Computed values

According to PBE0-D3(BJ), the gas-phase reaction Mo(NtBu)2(StBu)2 + NH3 → Mo(NtBu)2(NH2)(StBu) + tBuSH has a modulus of the imaginary harmonic frequency of the transition structure of 327 cm-1, a breaking N-H bond length in the transition state of 1.672 Å, a breaking Mo-S bond length in the transition state of 2.825 Å, a forming S-H bond length in the transition state of 1.416 Å and a forming Mo-N bond length in the transition state of 2.118 Å.

According to PBE0-D3(BJ), the gas-phase reaction Zr(NHtBu)(OMe)3 → Zr(NH2)(OMe)3 + Me2C=CH2 has a modulus of the imaginary harmonic frequency of the transition structure of 842 cm-1, a breaking C-H bond length in the transition state of 1.754 Å, a breaking N-C bond length in the transition state of 1.575 Å and a forming N-H bond length in the transition state of 1.123 Å.

At the PBE0-D3(BJ) level, the gas-phase reaction GeH3F → GeH2 + HF shows a modulus of the imaginary harmonic frequency of the transition structure of 1362 cm-1, a breaking Ge-H bond length in the transition state of 1.633 Å, a breaking Ge-F bond length in the transition state of 2.042 Å and a forming F-H bond length in the transition state of 1.255 Å.

According to PBE0-D3(BJ), the gas-phase reaction V(NEt2)4 + NH3 → V(NH2)(NEt2)3 + HNEt2 has a modulus of the imaginary harmonic frequency of the transition structure of 1094 cm-1, a breaking N-H bond length in the transition state of 1.327 Å, a breaking V-N bond length in the transition state of 2.157 Å, a forming N-H bond length in the transition state of 1.240 Å and a forming V-N bond length in the transition state of 2.210 Å.

According to PBE0-D3(BJ), the gas-phase reaction Pb(OEt)2 → PbH(OEt) + MeCHO has a modulus of the imaginary harmonic frequency of the transition structure of 302 cm-1, a breaking C-H bond length in the transition state of 1.945 Å, a breaking Pb-O bond length in the transition state of 2.444 Å and a forming Pb-H bond length in the transition state of 1.935 Å.

At the PBE0-D3(BJ) level, the gas-phase reaction Ga(OEt)3 + H2O → Ga(OH)(OEt)2 + EtOH shows a modulus of the imaginary harmonic frequency of the transition structure of 985 cm-1, a breaking O-H bond length in the transition state of 1.202 Å, a breaking Ga-O bond length in the transition state of 1.935 Å, a forming O-H bond length in the transition state of 1.238 Å and a forming Ga-O bond length in the transition state of 1.963 Å.

According to PBE0-D3(BJ), the gas-phase reaction Nb(OEt)5 + SiH4 → NbH(OEt)4 + SiH3(OEt) has a modulus of the imaginary harmonic frequency of the transition structure of 173 cm-1, a breaking Si-H bond length in the transition state of 1.606 Å, a breaking Nb-O bond length in the transition state of 2.140 Å, a forming Nb-H bond length in the transition state of 2.031 Å and a forming O-Si bond length in the transition state of 1.863 Å.

At the PBE0-D3(BJ) level, the gas-phase reaction S(OiPr)2 → S(OH)(OiPr) + propene shows a modulus of the imaginary harmonic frequency of the transition structure of 1023 cm-1, a breaking C-H bond length in the transition state of 1.256 Å, a breaking O-C bond length in the transition state of 2.304 Å and a forming O-H bond length in the transition state of 1.399 Å.

At the PBE0-D3(BJ) level, the gas-phase reaction AsH2(NEt2) → AsH + HNEt2 shows a modulus of the imaginary harmonic frequency of the transition structure of 1489 cm-1, a breaking As-H bond length in the transition state of 1.634 Å, a breaking As-N bond length in the transition state of 2.029 Å and a forming N-H bond length in the transition state of 1.405 Å.

According to ωB97M-V, the gas-phase reaction S(OEt)2 → S(OH)(OEt) + C2H4 has a modulus of the imaginary harmonic frequency of the transition structure of 1472 cm-1, a breaking C-H bond length in the transition state of 1.320 Å, a breaking O-C bond length in the transition state of 2.086 Å and a forming O-H bond length in the transition state of 1.341 Å.

At the ωB97M-V level, the gas-phase reaction TiCp2Me2 + H2 → TiCp2HMe + CH4 shows a modulus of the imaginary harmonic frequency of the transition structure of 504 cm-1, a TS H-H distance (bond cleaved) of 0.853 Å, a breaking Ti-C bond length in the transition state of 2.377 Å, a forming C-H bond length in the transition state of 1.635 Å and a forming Ti-H bond length in the transition state of 1.856 Å.

At the PBE0-D3(BJ) level, the gas-phase reaction SiH3(NsBu2) + HF → SiH3F + HNsBu2 shows a modulus of the imaginary harmonic frequency of the transition structure of 410 cm-1, a breaking F-H bond length in the transition state of 1.284 Å, a breaking Si-N bond length in the transition state of 1.840 Å, a forming N-H bond length in the transition state of 1.153 Å and a forming Si-F bond length in the transition state of 2.322 Å.

According to PBE0-D3(BJ), the gas-phase reaction Co(acac)2 + H2 → CoH(acac) + Hacac (acac: acetylacetonato) has a modulus of the imaginary harmonic frequency of the transition structure of 842 cm-1, a TS H-H distance (bond cleaved) of 0.996 Å, a breaking Co-O bond length in the transition state of 2.981 Å, a forming O-H bond length in the transition state of 1.247 Å and a forming Co-H bond length in the transition state of 1.672 Å.

According to PBE0-D3(BJ), the gas-phase reaction CoCl2(tmeda) + HF → CoFCl(tmeda) + HCl (tmeda: tetramethylethylenediamine) has a modulus of the imaginary harmonic frequency of the transition structure of 81 cm-1, a breaking F-H bond length in the transition state of 1.035 Å, a breaking Co-Cl bond length in the transition state of 2.978 Å, a forming Cl-H bond length in the transition state of 1.679 Å and a forming Co-F bond length in the transition state of 2.022 Å.

At the PBE0-D3(BJ) level, the gas-phase reaction ZrCl3(OEt) → ZrCl3(OH) + C2H4 shows a modulus of the imaginary harmonic frequency of the transition structure of 1355 cm-1, a breaking C-H bond length in the transition state of 1.252 Å, a breaking O-C bond length in the transition state of 2.142 Å and a forming O-H bond length in the transition state of 1.501 Å.

According to PBE0-D3(BJ), the gas-phase reaction PH2(NHtBu) → PH2(NH2) + Me2C=CH2 has a modulus of the imaginary harmonic frequency of the transition structure of 1986 cm-1, a breaking C-H bond length in the transition state of 1.368 Å, a breaking N-C bond length in the transition state of 2.090 Å and a forming N-H bond length in the transition state of 1.354 Å.

At the PBE0-D3(BJ) level, the gas-phase reaction CoCp(chd) + H2 → CoH(chd) + CpH (chd: 1,3-cyclohexadiene) shows a modulus of the imaginary harmonic frequency of the transition structure of 942 cm-1, a TS H-H distance (bond cleaved) of 1.290 Å, a breaking Co-C bond length in the transition state of 2.379 Å, a forming C-H bond length in the transition state of 1.387 Å and a forming Co-H bond length in the transition state of 1.479 Å.

At the PBE0-D3(BJ) level, the gas-phase reaction Al(tBu)3 → AlH(tBu)2 + Me2C=CH2 shows a modulus of the imaginary harmonic frequency of the transition structure of 715 cm-1, a breaking C-H bond length in the transition state of 1.712 Å, a breaking Al-C bond length in the transition state of 2.198 Å and a forming Al-H bond length in the transition state of 1.669 Å.

According to PBE0-D3(BJ), the gas-phase reaction V(OEt)4 → VH(OEt)3 + MeCHO has a modulus of the imaginary harmonic frequency of the transition structure of 158 cm-1, a breaking C-H bond length in the transition state of 1.977 Å, a breaking V-O bond length in the transition state of 2.288 Å and a forming V-H bond length in the transition state of 1.678 Å.

At the PBE0-D3(BJ) level, the gas-phase reaction BiH2Me → BiH + CH4 shows a modulus of the imaginary harmonic frequency of the transition structure of 1260 cm-1, a breaking Bi-H bond length in the transition state of 1.827 Å, a breaking Bi-C bond length in the transition state of 2.501 Å and a forming C-H bond length in the transition state of 1.544 Å.

At the PBE0-D3(BJ) level, the gas-phase reaction PH2(NEtMe) → PH3 + MeN=CHMe shows a modulus of the imaginary harmonic frequency of the transition structure of 621 cm-1, a breaking C-H bond length in the transition state of 2.175 Å, a breaking P-N bond length in the transition state of 1.803 Å and a forming P-H bond length in the transition state of 1.789 Å.

At the PBE0-D3(BJ) level, the gas-phase reaction TiCl4 + H2O → TiCl3(OH) + HCl shows a modulus of the imaginary harmonic frequency of the transition structure of 745 cm-1, a breaking O-H bond length in the transition state of 1.296 Å, a breaking Ti-Cl bond length in the transition state of 2.699 Å, a forming Cl-H bond length in the transition state of 1.459 Å and a forming Ti-O bond length in the transition state of 1.900 Å.

At the PBE0-D3(BJ) level, the gas-phase reaction SnCl3(O2CH) → SnHCl3 + CO2 shows a modulus of the imaginary harmonic frequency of the transition structure of 543 cm-1, a breaking C-H bond length in the transition state of 1.409 Å, a breaking Sn-O bond length in the transition state of 2.255 Å and a forming Sn-H bond length in the transition state of 1.910 Å.

According to PBE0-D3(BJ), the gas-phase reaction InH2(SiH3) → InH + SiH4 has a modulus of the imaginary harmonic frequency of the transition structure of 496 cm-1, a breaking In-H bond length in the transition state of 1.981 Å, a breaking In-Si bond length in the transition state of 2.531 Å and a forming Si-H bond length in the transition state of 1.888 Å.

According to PBE0-D3(BJ), the gas-phase reaction SeHPh → Se + C6H6 has a modulus of the imaginary harmonic frequency of the transition structure of 234 cm-1, a breaking Se-H bond length in the transition state of 2.059 Å, a breaking Se-C bond length in the transition state of 2.182 Å and a forming C-H bond length in the transition state of 1.112 Å.

According to PBE0-D3(BJ), the gas-phase reaction Ta(NtBu)(NEtMe)3 → Ta(NtBu)(NHMe)(NEtMe)2 + C2H4 has a modulus of the imaginary harmonic frequency of the transition structure of 879 cm-1, a breaking C-H bond length in the transition state of 1.726 Å, a breaking N-C bond length in the transition state of 1.552 Å and a forming N-H bond length in the transition state of 1.141 Å.

At the PBE0-D3(BJ) level, the gas-phase reaction Co(EtCp)2 + H2 → Co(EtCp)H + EtCpH (remark: a ground state's spin is unsure) shows a modulus of the imaginary harmonic frequency of the transition structure of 1122 cm-1, a TS H-H distance (bond cleaved) of 1.205 Å, a breaking Co-C bond length in the transition state of 2.565 Å, a forming C-H bond length in the transition state of 1.388 Å and a forming Co-H bond length in the transition state of 1.511 Å.

At the PBE0-D3(BJ) level, the gas-phase reaction SiMe(NMe2)3 + NH3 → Si(NH2)(NMe2)3 + CH4 shows a modulus of the imaginary harmonic frequency of the transition structure of 724 cm-1, a breaking N-H bond length in the transition state of 1.103 Å, a breaking Si-C bond length in the transition state of 2.520 Å, a forming C-H bond length in the transition state of 1.642 Å and a forming Si-N bond length in the transition state of 1.905 Å.

At the PBE0-D3(BJ) level, the gas-phase reaction Si(OMe)3(OiPr) → SiH(OMe)3 + Me2CO shows a modulus of the imaginary harmonic frequency of the transition structure of 497 cm-1, a breaking C-H bond length in the transition state of 1.633 Å, a breaking Si-O bond length in the transition state of 2.024 Å and a forming Si-H bond length in the transition state of 1.579 Å.

According to PBE0-D3(BJ), the gas-phase reaction SrCp2 + H2O → SrCp(OH) + CpH has a modulus of the imaginary harmonic frequency of the transition structure of 629 cm-1, a breaking O-H bond length in the transition state of 1.442 Å, a breaking Sr-C bond length in the transition state of 3.016 Å, a forming C-H bond length in the transition state of 1.264 Å and a forming Sr-O bond length in the transition state of 2.286 Å.

According to PBE0-D3(BJ), the gas-phase reaction SiH2(NEt2)2 + NH3 → SiH(NH2)(NEt2)2 + H2 has a modulus of the imaginary harmonic frequency of the transition structure of 1340 cm-1, a breaking N-H bond length in the transition state of 1.264 Å, a breaking Si-H bond length in the transition state of 1.860 Å, an interatomic distance of the forming hydrogen-hydrogen bond in the transition structure of 1.066 Å and a forming Si-N bond length in the transition state of 1.878 Å.

At the PBE0-D3(BJ) level, the gas-phase reaction Nb(NtBu)(NEt2)3 → Nb(NtBu)H(NEt2)2 + EtN=CHMe shows a modulus of the imaginary harmonic frequency of the transition structure of 74 cm-1, a breaking C-H bond length in the transition state of 2.088 Å, a breaking Nb-N bond length in the transition state of 2.452 Å and a forming Nb-H bond length in the transition state of 1.837 Å.